Ag7Cu [I4/mmm], neutral O interstitial, 32-atom cell, Ag-rich by DFT (LDA) (remark: doubtful: it includes the strain energy of another functional's geometry) => formation enthalpy -0.5 eV
ZrMnPt2 [P4/mmm], neutral C interstitial, 32-atom cell, from the pure elements by DFT-r2SCAN => formation enthalpy 1.7 eV
Ba2Pd4ZnAs3 [P-4m2], neutral As-on-Pd antisite (site 1 of 3), 30-atom cell, from the pure elements by DFT-r2SCAN => formation enthalpy 1.3 eV
Rh₂Te [P31m, No. 157], neutral V_Te defect (site 1 of 2), supercell of 27 atoms, under rhodium-rich conditions by DFT-PBEsol => formation enthalpy 2.8 eV